Simulation summary

| compound | case | theory | remark | lower limit of log10 of the uptake rate on Cu(111) over that on Al2O3 (250 °C) | lower limit of log10 of the uptake rate on Cu(111) over that on Al2O3 (350 °C) | upper limit of log10 of the uptake rate on Cu(111) over that on Al2O3 (250 °C) | upper limit of log10 of the uptake rate on Cu(111) over that on Al2O3 (350 °C) |
|---|---|---|---|---|---|---|---|
| pair of bare Cu(111) and, as its reference, amorphous Al2O3 with 7.2 OH/nm² | initial uptake of HfCl4 after the inhibitor acetic acid (100 Pa; a full layer wherever it stays), precursor pressure of 10 Pa | transition-state theory on optB88-vdW//r²SCAN+rVV10 (no better than guessing on published processes) | r2SCAN+rVV10 missed its lab check on sticking probabilities; first steps on ideal surfaces, not a film's selectivity; one patch of a glass that a learned potential made; the limits are for a further step that takes 1 s or no time; the slab has a lower form; this approach missed its lab check on selectivity; uptake on Al2O3 is rough; uptake on Cu(111) is rough | -0.1 | 7.5 | 22.5 | 21.9 |